Computed values

Calculations on the gas-phase formation of B(CH₃)₂(NHNH₂) and CH₄ from B(CH₃)₃ and N₂H₄ by protonolysis with ωB97X-D3(BJ) yield a B–C bond distance (reacting bond, first reactant) of 1.58 Å, a MBO(B–C) for the reacting bond in the first reactant of 1.19, a Hirshfeld partial charge on the B atom of the first reactant of 0.20 e, a length of the reacting H–N bond in the second reactant of 1.02 Å and a H–N Mayer bond order in the second reactant (reacting bond) of 0.99.

Calculations on the product complex of the gas-phase ligand exchange Al(CH3)2Cl + BCl3 → Al(CH3)Cl2 + BCl2CH3 (singlet) with ωB97X-D3(BJ) yield a d(B–C) for the bond formed by the reaction of 1.57 Å and a bond order (Mayer) of the B–C bond formed on going from reactants to products of 1.28.

With ωB97X-D3(BJ), we obtain for gaseous BMe3(thf) (name: trimethyl(tetrahydrofuran)boron) a B–C interatomic distance (central atom to ligand) of 1.608 Å, a B-O internuclear distance of 1.790 Å, a θ_min(C–B–C) of 114 deg, a largest ∠C–B–C of 116 deg, a narrowest C–B–O angle of 102 deg and a θ_max(C–B–O) of 104 deg.

With ωB97X-D3(BJ), we obtain for the transition state for the gas-phase ligand-exchange reaction Ga(CH₃)₃ + BBr₃ → Ga(CH₃)₂Br + BBr₂CH₃ (on the singlet potential energy surface) a B-C distance (forming bond) of 2.45 Å and a Mayer bond order between the bond-forming B and C atoms of 0.27.

Calculations on the product complex of the gas-phase ligand exchange TaH(CH3)2Cl2 + BH3 → TaH2(CH3)Cl2 + BH2CH3 (singlet) with ωB97X-D3(BJ) yield a d(B–C) for the bond formed by the reaction of 1.57 Å and a bond order (Mayer) of the B–C bond formed on going from reactants to products of 1.25.